First-principles data

* CaAl2Si2-type BaCd2As2 (space group P-3m1, #164), (10-11) surface plane, top layer Cd, then As, from the bulk band edges: r²SCAN+rVV10 ionisation energy 3.81 eV
* Cl3 Cu1 Rb1 (space group C2/c, #15), (001) surface plane, top layer Cl, then Cu, from the bulk band edges: hybrid DFT (HSE06) ionisation energy 8.45 eV
* O8 Se1 Te3 (space group P-1, #2), (100) surface plane, top layer O, then O, half a plane of Te and SeO, from the bulk band edges: r²SCAN+rVV10 ionisation energy 6.36 eV
* ordered Cd0.5Zn0.5S (space group Cm, #8), (010) surface plane, top layer CdZnS2, then CdZnS2, from the bulk band edges: hybrid DFT (HSE06) ionisation energy 6.63 eV
* Ca1 Ge1 Mg1 (space group Pnma, #62), (101) surface plane, top layer CaGe, then Ca, from the bulk band edges: DFT (r2SCAN) ionisation energy 2.85 eV
* Ag2 Ba2 Ni1 O2 Se2 (space group I4/mmm, #139), (103) surface plane, top layer half a plane of OSe2, then BaAg, from the bulk band edges: DFT (r2SCAN) ionisation energy 4.71 eV
* Ba5 N6 Ti2 (space group P-1, #2), (100) surface plane, top layer Ba, then Ba, from the bulk band edges: hybrid DFT (HSE06) ionisation energy 2.07 eV
* Mg1 Sn5 Te6 (space group C2/m, #12), (131) surface plane, top layer Te, then MgSn5Te4, from the bulk band edges: r²SCAN+rVV10 ionisation energy 4.01 eV
* Ca2AlTaO6 (space group P21/c), (10-1) surface, ending in 2 O over O, from the bulk band edges: DFT (r2SCAN) ionisation energy 6.91 eV
* Mg2 O4 Pd1 (space group Cmmm, #65), (110) surface plane, top layer half a plane of Mg, then 2 O, from the bulk band edges: DFT (r2SCAN) ionisation energy 3.62 eV
* CuAu-ordered InGaP2 (space group P-4m2), (100) surface, ending in InP over GaP, from the bulk band edges: hybrid DFT (HSE06) ionisation energy 5.41 eV
* Cr1 F8 Sc2 (space group C2/m, #12), (221) surface plane, top layer F (out of CrF2), then 2 F, Sc (out of ScF) and ScF, from the bulk band edges: r²SCAN+U ionisation energy 5.37 eV
* weberite-type Y3TaO7 (space group C2221, #20), (110) surface plane, top layer O, then O, O and O, from the bulk band edges: DFT (r2SCAN) ionisation energy 7.10 eV
* Ta2O5 (space group C2/m), (010) surface, ending in Ta2O5 over Ta2O5, from the bulk band edges: hybrid DFT (HSE06) ionisation energy 7.68 eV
* As1 Be1 Li1 (space group P4/nmm, #129), (100) surface plane, top layer As1 Be1 Li1, then As1 Be1 Li1, from the bulk band edges: DFT (r2SCAN) ionisation energy 4.44 eV
* Bi1 Cu2 O4 (space group I41/a, #88), (110) surface plane, top layer O, then 2 Cu, from the bulk band edges: DFT (r2SCAN) ionisation energy 5.81 eV